DFT results

| Crystal | Symmetry | System | Method | Remark | Result |
|---|---|---|---|---|---|
| gas-phase dissociation Ge(OH)(hfac) → Ge(hfac) + OH | - | hfac: hexafluoroacetylacetonato | PBE0-D3(BJ)//ωB97X-D3(BJ) | not checked against measurements | bond cleavage energy at 0 K 3.64 eV |
| SiHF3(ads) → SiHF2(ads) + F(ads) on Si-terminated PtSi(011) (axes b < a < c) | - | - | optB88-vdW//rev-vdW-DF2 | not checked against measurements | reaction energy E_rxn, non-interacting separate adsorbates -0.93 eV |
| amorphous Si3N4 with 4.3 NH2 and 4.3 NH per nm² | - | reaction N-H* + Ru(EtCp)2 → N-Ru(EtCp)* + EtCpH (Ru(EtCp)2 = bis(ethylcyclopentadienyl)ruthenium) at a full inhibitor layer of 1,2,4-triazole (bound by triazole + NH2* → C2H2N3* + NH3; 3.4 per nm²), less one molecule per cell,, 1.16 nm² cell | rev-vdW-DF2//r²SCAN+rVV10 | not checked against measurements; its edge-sharing tetrahedra may be unusually reactive; one patch of a glass that a learned potential made; the slab has a lower form | transition-state energy relative to the separated reactants 2.12 eV; E_a from the adsorbed state 3.09 eV; shift of the transition-state energy by the inhibitor, inhibited less uninhibited surface, each at its best site 0.50 eV; reaction energy from the separated reactants to the adsorbed products 1.18 eV; ΔE_r for non-interacting reactants going to non-interacting products 1.96 eV |
| Mo3Si | Pm-3n, cubic | F trapped at a vacancy of Mo, F coordination: 3 Mo + 3 Si | DFT-r2SCAN | - | smallest ħω of the three localized F modes in a rigid host lattice 29 meV; ħω_2 of F in the frozen host (ω_1 ≤ ω_2 ≤ ω_3) 31 meV; highest vibrational mode energy ħω of F (host atoms fixed) 44 meV |
| NH on P's site in free-standing monolayer phosphorene | - | - | DFT-HSE06 | such values missed their lab check | (0/1-) defect level above the top of the valence band 1.10 eV; (0/1-) defect level below the bottom of the conduction band 0.50 eV; ε(0/-1) vs. vacuum -4.36 eV |
| SiH2OH* → SiHOH* + H* on the Si-terminated (10-11) surface of hexagonal MoSi2 | - | - | RPBE//rev-vdW-DF2 | not checked against measurements; the surface itself rearranges | reaction energy E_rxn, non-interacting separate adsorbates -0.46 eV |
| HfCl4 on NH2/OH/NH-terminated amorphous Si2N2O (1.7/3.4/3.4 groups per nm²) | - | adsorbed as the whole molecule, 0.85 per square nanometre | rev-vdW-DF2//r²SCAN+rVV10 | not checked against measurements; one small patch, and a learned potential made the glass; the surface is metastable, as it has a lower form | E_ads (negative for stable adsorption) -1.51 eV |
| bare silicon (001) surface with a 2×1 reconstruction | - | band of the bend of GeH bonded to three Si (2 modes per cell) at the reacting site after the step SiH4(g) → SiH3* + H* (at neighbouring atoms of two dimers in one row (bare Ge and bare Ge)), A_cell = 2.4 nm² | rev-vdW-DF2 | not checked against measurements; the product may have lower forms | out-of-plane IR intensity per cell 0.1 km/mol |
| Ru(0001) (clean surface) | - | reaction HfCp(NMe2)3 → C11H22HfN3* + H* (by C-H scission; HfCp(NMe2)3 = (cyclopentadienyl)tris(dimethylamido)hafnium) at a full inhibitor layer of butanoic acid (bound by nPrCOOH → C4H7O2* + ½ H2; 6.3 per nm²), less one molecule per cell,, A = 1.57 nm², P = 10 Pa | transition-state theory on r²SCAN+rVV10 | not checked against measurements; from a constrained structure, not a true saddle; with estimated vibrations | Arrhenius activation energy of the surface reaction starting from the adsorbed state at 250 °C 4.81 eV; log10 of the pre-exponential factor for the reaction from the adsorbed state in s⁻¹ at 250 °C 8.4; log10 of the rate constant from the adsorbed state in s⁻¹ at 250 °C -38.0; log10 of the reactive sticking coefficient at 250 °C -51.8 |
| isolated neutral As–Au diatomic system | - | lowest-energy state found, zero impact parameter, as a function of c.m. collision energy | scalar-relativistic r²SCAN | not checked against measurements | turning-point distance for a collision energy of 1 eV 1.824 Å; turning-point distance for a collision energy of 3 eV 1.748 Å; turning-point distance for a collision energy of 10 eV 1.599 Å; turning-point distance for a collision energy of 30 eV 1.403 Å; turning-point distance for a collision energy of 100 eV 1.157 Å; turning-point distance for a collision energy of 300 eV 0.926 Å |
| Al3Sc | Pm-3m, cubic | Sc interstitial (Sc(i)) | DFT-r2SCAN | this method missed its lab check on diffusion in compounds; its lowest form is Sc on Al's site plus Al interstitial | migration barrier 0.72 eV; activation energy for diffusion (formation + migration), stoichiometric crystal at 300 °C 5.06 eV; activated-state energy for the defect jump, measured from the unreconstructed structure 0.58 eV |
| an isolated pair of neutral Mg and Tl atoms | - | lowest electronic state found, head-on collision, by centre-of-mass energy | scalar-relativistic CCSD(T) | not checked against measurements; lacks spin-orbit coupling, which matters here | turning-point distance for a collision energy of 1 eV 2.248 Å; turning-point distance for a collision energy of 3 eV 1.997 Å; turning-point distance for a collision energy of 10 eV 1.662 Å; turning-point distance for a collision energy of 30 eV 1.353 Å; turning-point distance for a collision energy of 100 eV 1.058 Å; turning-point distance for a collision energy of 300 eV 0.807 Å |
| the reaction Rh(acac)3* → Rh(CH3C(O)CHC(CH2)O)(acac)2* + H* on Rh(111) precovered with 15.9 Si per nm² | - | 1.57 nm² cell, acac: acetylacetonate | r²SCAN+rVV10//rev-vdW-DF2 | the same calculation in rev-vdW-DF2 missed its lab check on clean surfaces' barriers; the slab's lower magnetic state isn't used | activation energy from the adsorbed reactant 1.62 eV; reverse barrier referenced to the products adsorbed separately 4.22 eV; E_TS − E(gas-phase reactant) 0.90 eV |
| bare Mo(110) slab | - | C atom (in C6H5CoO; bonded to O and Co, and to 3 Mo of the surface) of the adsorbed product of the step CoCp(CO)2 → Co(C5H5)(CO)* + CO*, surface coverage 0.89 nm⁻² | r²SCAN on r²SCAN+rVV10 geometries | the product may have lower forms | C Bader charge (ground state) -0.10 e; QTAIM charge of C in the presence of the core hole, including the hole's charge -0.66 e; number of electrons gained by the adsorbate on core-hole formation from Bader analysis, which overestimates the charge transfer 1.08 |
| isolated neutral O–Kr diatomic system | - | lowest-energy electronic solution found, vs. two non-interacting atoms | scalar-relativistic PBE0 | not checked against measurements | interaction energy at a separation of 1.6 Å 1.815 eV; interaction energy at a separation of 1.8 Å 1.274 eV; interaction energy at a separation of 2 Å 1.115 eV; interaction energy at a separation of 2.2 Å 0.506 eV; interaction energy at a separation of 2.4 Å 0.218 eV; interaction energy at a separation of 2.6 Å 0.086 eV |
| *SiHF3 → *SiF3 + *H over Ir(211) | - | - | optB88-vdW//rev-vdW-DF2 | the same calculation in rev-vdW-DF2 missed its lab check; it probably has a faster way to split; DFT didn't follow the whole path | activation energy from the adsorbed reactant 0.68 eV; E_TS − E(gas-phase reactant) 0.34 eV |
| atomic H adsorbed on 4H-SiC(000-1), with one H on each top C atom | - | coverage of 1.02 nm⁻² | RPBE-D3//r²SCAN+rVV10 | not checked against measurements | E_ads (negative for stable adsorption) -0.06 eV; binding energy relative to ½ H2 (negative = more stable than ½ H2) 2.23 eV |
| gas-phase dissociation SeCl(OMe) → SeCl + OCH3 | - | - | CCSD(T)//ωB97X-D3(BJ) | not checked against measurements | bond cleavage energy at 0 K 2.39 eV |
| SiCl2 adsorbed on hydroxylated α-cristobalite SiO2(101) with 4.9 single Si–OH groups per nm² | - | adsorbed as the whole molecule, 0.61 per square nanometre | r²SCAN+rVV10 in VASP | this method missed its lab check; at best metastable, as a reacted form is lower in r2SCAN+rVV10 | E_ads (negative for stable adsorption) -0.87 eV |
| interstitial O in a stack of amorphous HfO2 sandwiched between W(110) electrodes, with an excess of 6.2 O per nm² | - | 1.4 Å from the outermost electrode layer at interface 2, areal density 8.8×10¹³ cm⁻² | DFT-HSE06 | one site in one model | Bader electrons gained by the electrode from the defect -1.03; q_B(O), the net Bader charge -1.30 e |
| the Si adatom on Si-terminated CrB-type ZrSi(010) | - | ideal cut, lowest-energy termination | DFT-r2SCAN | not checked against measurements | Vineyard attempt frequency along [001] 9.2 THz; magnitude of the imaginary phonon frequency at the diffusion saddle point, along [001] 3.6 THz |
| near-interface Ge dangling bond with three Ge back-bonds at GeO2/Ge(001) in model 2 | - | distance from interface 2 into the Ge: 0.0 Å | DFT-HSE06 | one site in one model; one charge is only metastable; this method failed its lab check on Si and SiC | E_t − E_v (+1/0), Ge -0.37 eV; (+1/0) charge transition level below the CBM of Ge 1.03 eV; (+1/0) charge transition level above the VBM of amorphous GeO2 2.98 eV; trap depth below the conduction band of amorphous GeO2, +1/0 transition 2.21 eV |
| amorphous form of InGaZnO4 | - | 12 non-hydroxyl O atoms (those within 4 Å of the defect) at interstitial H (charge +1; as a hydroxyl; nearest metals Ga at 2.4 Å, Zn at 2.5 Å, In at 2.7 Å, Ga at 2.8 Å and In at 3.1 Å) | DFT-r2SCAN | not checked against measurements; a learned potential made the glass; without the cell's charged background, about 0.2 eV higher per unit of positive charge | average initial-state O 1s core-level binding energy shift relative to the same atoms in the defect-free structure 0.17 eV |
| gas-phase dissociative electron attachment e⁻ + Ir(EtCp)2 → Ir(EtCp) + EtCp⁻ | - | - | PBE0-D3(BJ)//ωB97X-D3(BJ) | not checked against measurements | reaction threshold energy from thermochemistry at 0 K 2.97 eV |